amorphous ternary oxide containing indium and gallium in a mole ratio of 1 to 1, O atom (bonded to 1 In and 2 Ga; 3.15 Å from the defect) at an O vacancy holding one H (charge -1; as H on metal; the missing O was bonded to 1 In and 2 Ga; nearest metals Ga at 1.6 Å, Ga at 1.6 Å, In at 2.3 Å, In at 3.4 Å and Ga at 3.6 Å) / r2SCAN (remark: not checked against measurements; a learned potential made the glass; metals trap two of the electrons, and in HSE06 such forms are almost never as stable as charge +1; without the cell's charged background, about 0.2 eV higher per unit of positive charge; with the core hole its sign may differ) / initial-state chemical shift of the O 1s binding energy from its mean in the defect-free film -0.13 eV / initial-state contribution to the O 1s binding energy shift, referenced to the same atom with no defect present -0.27 eV
sapphire (Al2O3), complex formed by a Zr dopant on an Al site and an interstitial H atom (Zr_Al–H_i), charge +1, spin 1/2, about C1 symmetry, nucleus: Zr with 1 H at 1.93 Å and 6 O at 1.99 to 2.14 Å, part of the defect, 1.93 Å from the atom with the most spin / DD-PBE0 on HSE06 geometries (remark: this charge is never the stable one; the isotropic part lacks core polarization) / ⁹¹Zr dipolar hyperfine term T (A∥ = a_iso + 2T) -20.4 MHz
α-quartz SiO2 in P3221, As on Si's site next to Zr on Si's site, charge 0, spin 1/2, about C1 symmetry, nucleus: Zr with 5 O at 1.92 to 2.84 Å, part of the defect, 3.25 Å from the atom with the most spin / r2SCAN on HSE06 geometries (remark: this charge is never the stable one; the isotropic part is numerically unsure by about 3 MHz; the isotropic part lacks core polarization; in a test radical the isotropic part was over 25% off the all-electron value) / ⁹¹Zr isotropic hyperfine coupling constant -1.32 MHz
Ge in #227, ordered alloy formed by replacing 1 out of every 16 Ge atoms with Si, charge-neutral Ge15Si cell with R3m symmetry / r2SCAN / average lattice parameter a referred to the host unit cell 5.663 Å
bismuth-doped diamond (Fd-3m, 1.56% of C sites substituted, 2.8×10²¹ cm⁻³), periodically doped with neutral impurities, r2SCAN cell parameters from before doping, excluding SOC / r2SCAN (remark: not checked against measurements; its carriers are neither clearly free nor bound) / VBM shift upon doping, with host-core alignment 0.307 eV / unfolded weight at the valence band edge Ev 75 % / projection of the VBM state onto Bi 9.8 % / energy shift of the bottom of the conduction band on doping, with the cores of the host atoms lined up -0.208 eV / spectral weight retained by the conduction band edge 86 % / projection of the CBM state onto Bi 11 %
amorphous ternary oxide containing indium and gallium in a mole ratio of 1 to 5, Ga atom (neighbours O at 1.79, 1.88, 1.89 and 2.00 Å; nearest metal Ga at 3.01 Å), sample 4, generated by quenching, no defect introduced / HSE06 ΔSCF on r2SCAN geometries (remark: not checked against measurements; a learned potential made the glass) / Ga 2p XPS binding energy shift vs. the mean over Ga atoms in the defect-free film 0.03 eV
monoclinic HfO2 in P21/c, Lu on Hf's site next to W on Hf's site, charge 0, spin 1/2, about C1 symmetry, nucleus: O with 1 W at 1.96 Å, 1 Hf at 2.04 Å and 1 Lu at 2.17 Å, 1.96 Å from the atom with the most spin / DD-PBE0 on HSE06 geometries / isotropic hyperfine parameter a for ¹⁷O 1.51 MHz / ¹⁷O anisotropic hfi parameter (A∥ − a)/2 -4.32 MHz / ¹⁷O quadrupolar coupling constant CQ -2.96 MHz / Voronoi atomic spin population ρ 0.028 electrons
wurtzite InN, interstitial Pd atom (Pd_i), Δμi = 0 for all elements, relative to the elemental phases / r2SCAN with HSE06 band edges (remark: an unsure finite-size correction; a lower state may be missing; not checked against measurements) / formation energy with the Fermi level at midgap 2.81 eV / equilibrium charge state for a mid-gap Fermi level 2 e
anatase TiO2 in #141, Fe dopant on a Ti site (Fe_Ti), M_tot = 4 μ_B at q = 0, M_tot = 5 μ_B at q = -1 / r2SCAN (remark: the carrier changes its orbital on the way; the host also self-traps holes; such barriers missed their lab check, and real ones can be far lower) / Marcus activation energy for hole capture by the defect in charge state -1 0.00 eV
H-terminated Si(110) (one H per surface Si atom), etch step (*Si)(*SiH)Si(OH)2 + HF(g) → (*SiH)SiF(OH)2 + *SiH (HF breaking the Si-Si back bond; once the site has reacted with 1 H2O), cell area 1.25 nm² / rev-vdW-DF2//r2SCAN+rVV10 (remark: not checked against measurements) / adsorption energy E_ads before reaction (negative = exothermic) -0.54 eV / E_rxn (product minus isolated reactants) -1.89 eV
near-interface V_O–N defect in the Al2O3/Al0.25Ga0.75N(0001) stack, 0.8 Å deep in a-Al2O3 on Ga-face Al0.25Ga0.75N (0001), interface 1 / HSE06 (remark: one site in one model; the glass itself may hold the carrier; a lower electronic state wasn't relaxed; this method missed its lab check) / Fermi level position above the Al0.25Ga0.75N VBM where the stable charge state changes between +3 and +2 0.30 eV
amorphous ternary oxide containing indium and gallium in a mole ratio of 3 to 1, In atom (bonded to 6 O; to 5 O without the defect; 3.76 Å from the defect) at an O vacancy with one H 2.3 Å away (charge -1; as H on metal; the missing O was bonded to 3 In; the metals nearest to the vacant site are In at 1.3 Å, In at 2.0 Å, In at 2.5 Å, In at 3.7 Å and In at 3.8 Å) / r2SCAN (remark: such values missed their lab check, which had only other elements; a learned potential made the glass; the structure isn't a minimum in HSE06; it may ionize in a larger cell; metals trap two of the electrons, and in HSE06 such forms are almost never as stable as charge +1) / ¹¹⁵In quadrupolar coupling constant C_Q -344 MHz / asymmetry parameter of the nuclear quadrupole interaction 0.51